Calculated properties

According to r2SCAN meta-GGA, MgTiNiZn (F-43m) has an absorptive part of the interband relative permittivity at 0.5 eV of 37, an absorptive part of the interband relative permittivity at 0.75 eV of 79, an absorptive part of the interband relative permittivity at 1 eV of 49, an absorptive part of the interband relative permittivity at 1.25 eV of 24, an absorptive part of the interband relative permittivity at 1.5 eV of 19 and an absorptive part of the interband relative permittivity at 2 eV of 18. According to r2SCAN meta-GGA, Ca1 In4 Sn1 (No. 63) has an absorptive part of the interband relative permittivity at 3 eV of 7.3 and an absorptive part of the interband relative permittivity at 5 eV of 2.8. According to r2SCAN meta-GGA, Cu5 Y2 Zn5 (No. 47) has an absorptive part of the interband relative permittivity at 3 eV of 7.0 and an absorptive part of the interband relative permittivity at 5 eV of 7.9. According to r²SCAN+rVV10, Ba2 Pd2 Sb1 (No. 15) has an absorptive part of the interband relative permittivity at 0.5 eV of 36, an absorptive part of the interband relative permittivity at 0.75 eV of 17, an absorptive part of the interband relative permittivity at 1 eV of 12, an absorptive part of the interband relative permittivity at 1.25 eV of 15, an absorptive part of the interband relative permittivity at 1.5 eV of 15 and an absorptive part of the interband relative permittivity at 2 eV of 13. According to r2SCAN meta-GGA, Ba2 Ge1 Pd3 Sn4 (No. 115) has an absorptive part of the interband relative permittivity at 3 eV of 9.5 and an absorptive part of the interband relative permittivity at 5 eV of 6.2. At the r2SCAN meta-GGA level, Cu6 Ge1 In1 (No. 187) shows an absorptive part of the interband relative permittivity at 3 eV of 7.7 and an absorptive part of the interband relative permittivity at 5 eV of 7.2. At the r2SCAN meta-GGA level, Rh6 V1 Zn1 (No. 123) shows an absorptive part of the interband relative permittivity at 0.5 eV of 131, an absorptive part of the interband relative permittivity at 0.75 eV of 80, an absorptive part of the interband relative permittivity at 1 eV of 79, an absorptive part of the interband relative permittivity at 1.25 eV of 66, an absorptive part of the interband relative permittivity at 1.5 eV of 62 and an absorptive part of the interband relative permittivity at 2 eV of 50. At the r2SCAN meta-GGA level, Sr4Rh2Zn3 (C2/m) shows an absorptive part of the interband relative permittivity at 0.5 eV of 66, an absorptive part of the interband relative permittivity at 0.75 eV of 36, an absorptive part of the interband relative permittivity at 1 eV of 25, an absorptive part of the interband relative permittivity at 1.25 eV of 21, an absorptive part of the interband relative permittivity at 1.5 eV of 13 and an absorptive part of the interband relative permittivity at 2 eV of 9.5.